[RPBE] C at the Mo(110)/N-terminated wurtzite AlN(000-1) coincidence interface, 0.84 nm² of interface per solute atom, surface cell ratio 6:5, relative rotation 19.5°, residual AlN strain 1.4% / -0.6% (remark: the same calculation in r2SCAN missed its lab check; an idealized interface, with no sites tried inside the AlN; includes a transfer of charge that parted faces wouldn't have): solute-induced change in the work of separation per solute atom in the Rice-Wang model, solute on the AlN side after fracture (negative = embrittling) = -1.77 eV
[PBEsol (partly with r2SCAN force constants)] monoclinic ZrO2 in P21/c: phonon f_max = 23.8 THz, directionally averaged longitudinal sound velocity = 7.54 km s⁻¹
[GGA-PBEsol] zinc blende AlP: P-Al bond length (4 nearest Al atoms) = 2.37 Å, P–Al stretching force constant for the 4 nearest Al neighbors = 6.3 eV/Å²
[ωB97X-D3(BJ)] reactant complex of the gas-phase reaction Mo(MeCp)(CO)2(NO) + SiH(NH2)3 → MoH(CO)2(NO) + Si(NH2)3(cyclo[C(CH3)CHCHCHCH]), singlet; second reactant: a molecular model of a hydride on nitride; surface modeled: silicon nitride: relative entropy at 298 K and 1 bar (vs. separated reactants) = -163.1 J/(mol K), Hirshfeld group charge Q of the atoms originating from the first reactant = 0.02 e
[transition-state theory on r2SCAN+rVV10 with PBEsol's prefactor] single Ir adatom at an A-type step on Ir(111) with Ru in every other edge site (remark: this method missed its lab check on barriers; the slab's magnetism may be an artefact; the added element's arrangement is assumed): Γ_hop per path for step descent at 25 °C = 4800 s⁻¹, Γ_hop per path for step descent at 100 °C = 260000 s⁻¹, Γ_hop per path for step descent at 250 °C = 2.4e+07 s⁻¹, Γ_hop per path for step descent at 400 °C = 3e+08 s⁻¹
[r2SCAN+rVV10] Mn replacing Ti at the 180° (100) DW in tetragonal-phase PbTiO3, a and b constrained to SrTiO3 substrate values, total defect charge q = 0, defect at x, y, z = (0.5, 0.5, 0.5) in the non-polar parent phase cell, one per 65 Å² of wall area (remark: not checked against measurements): trapping energy of the defect at the domain wall, positive if attractive = 0.103 eV, magnitude of the energy change of the defect from one domain to the other = 0.001 eV
[r2SCAN+rVV10] dimer-reconstructed Si(100)-(2×1) surface with each dimer atom capped by one Cl, etch step (*Si)2SiCl2 + HCl(g) → (*Si)SiCl3 + *SiH (HCl breaking the Si-Si back bond; once the site has reacted with 1 Cl2), periodic surface cell, 1.18 nm² in area (remark: includes the strain of a crowded layer): ZPE correction to the activation energy from the adsorbed state = -0.07 eV, ZPE(TS) − ZPE(separated reactants) = -0.05 eV, zero-point correction to the adsorption energy before reaction = 0.02 eV, ZPE correction to the reaction energy (separated reactants → product) = 0.08 eV
[rev-vdW-DF2] Al–ligand bond scission on Al-terminated Al3Ta(110) (Al(N(CH3)2)(CH3)* → Al(CH3)* + N(CH3)2*) (remark: this method missed its lab check): forward activation barrier from the adsorbed reactant = 0.95 eV
[scalar-relativistic PBE0] isolated neutral Ni–In atom pair, lowest state found, referenced to the free atoms (remark: not checked against measurements): potential energy of interaction with the atoms 0.3 Å apart = 8594.2 eV, potential energy of interaction with the atoms 0.35 Å apart = 5781.4 eV, potential energy of interaction with the atoms 0.4 Å apart = 4024.5 eV, potential energy of interaction with the atoms 0.45 Å apart = 2903.7 eV, potential energy of interaction with the atoms 0.5 Å apart = 2091.4 eV, potential energy of interaction with the atoms 0.6 Å apart = 1100.4 eV
[r²SCAN] rearranged form of amorphous SiO2 with F, one impact of a neutral 25 eV Cl atom, incident along the normal, on a line that passes 0.56 Å from F 1.4 Å below the top and 0.92 Å from Si 2.3 Å below the top, slab at 0 K, at the moment of the greatest force on the projectile (remark: not checked against measurements; one trajectory, not a mean; a learned potential made the glass): P.E. w.r.t. the resting slab and a non-interacting projectile = 8.63 eV
[r²SCAN] amorphous InGaZnO4, In atom (bonded to 5 O at 2.05 to 2.25 Å), defect-free, quenched sample 5 (remark: such values missed their lab check, which had only other elements; a learned potential made the glass): ¹¹⁵In quadrupolar coupling constant C_Q = -177 MHz, quadrupolar asymmetry parameter ηQ = 0.21
[transition-state theory on optB88-vdW//r2SCAN+rVV10] TiN(111) ending in a complete oxygen layer at the would-be nitrogen sites, with every third O atom bonded to H, butanal adsorbed, 10 Pa gas pressure, 0.93 nm² cell (remark: not checked against measurements): log₁₀ of the equilibrium fractional surface coverage of the undissociated molecule at 250 °C, reactions excluded = -5.8
[ωB97M(2) with measured sublimation enthalpies] reaction Ru(CH2CHCH2)2(cod)(g) + 14 HCOOH(g) → Ru(s) + 28 CO(g) + 25 H2(g), cod: 1,5-cyclooctadiene (remark: the same calculation in ωB97M-V missed its lab check): ΔH_rxn(298 K) = 21.51 eV
[optB88-vdW//rev-vdW-DF2] the reaction Co(acac)2* → Co(acac)* + acac* on Si-terminated CoSi2(111), acac: acetylacetonate (remark: this method puts whole depositions too far uphill): ΔE of reaction with adsorbates at infinite separation = -0.80 eV
[r2SCAN on HSE06 geometries] corundum (Al2O3), carbon-on-aluminum substitution paired with an interstitial hydrogen atom, charge +1, spin 1/2, about C1 symmetry, nucleus: C with 3 O at 1.38 to 1.40 Å, part of the defect and with the most spin (remark: this charge is never the stable one): net spin within the atom's Voronoi cell = 0.679 electrons
[PBEsol ΔSCF on r2SCAN+rVV10 geometries] bare monoclinic HfO2(-111), C atom (bonded to 2 H, C and Zn) of intact adsorbed ZnEt2, coverage 0.76 per nm² (remark: its lab check passed, but had no case like this): C 1s binding energy (referenced to the vacuum level of the adsorbate-free surface, calibrated to one measured line) = 288.98 eV